amorphous oxide of Ga and Zn in the atomic ratio 2:1, Ga atom (bonded to 5 O at 1.88 to 2.21 Å), defect-free, quenched sample 4; HSE06 on r2SCAN geometries (remark: such values missed their lab check; a learned potential made the glass); ⁷¹Ga quadrupole coupling constant (C_Q) -13.0 MHz
amorphous oxide of In and Ga in the atomic ratio 1:5, Ga atom (bonded to 4 O; 2.42 Å from the defect) at interstitial H (charge +1; as a hydroxyl; nearest metals Ga at 2.4 Å, Ga at 2.5 Å, Ga at 2.6 Å, In at 2.8 Å and Ga at 2.8 Å); HSE06 on r2SCAN geometries (remark: such values missed their lab check; a learned potential made the glass); ⁷¹Ga quadrupole coupling constant (C_Q) 18.3 MHz
amorphous oxide of In and Ga in the atomic ratio 1:2, Ga atom (bonded to 5 O; 3.12 Å from the defect) at interstitial H (charge -1; as a hydroxyl; nearest metals Ga at 2.5 Å, In at 2.7 Å, Ga at 3.1 Å, In at 3.2 Å and Ga at 3.2 Å); HSE06 on r2SCAN geometries (remark: such values missed their lab check; a learned potential made the glass; the structure isn't a minimum in HSE06; metals trap two of the electrons, and in HSE06 such forms are almost never as stable as charge +1; includes a lasting rearrangement of the glass); ⁷¹Ga quadrupole coupling constant (C_Q) 14.5 MHz
amorphous Ga2O3, Ga atom (bonded to 4 O at 1.85 to 1.87 Å), defect-free, quenched sample 8; HSE06 on r2SCAN geometries (remark: such values missed their lab check; a learned potential made the glass); ⁷¹Ga quadrupole coupling constant (C_Q) 12.9 MHz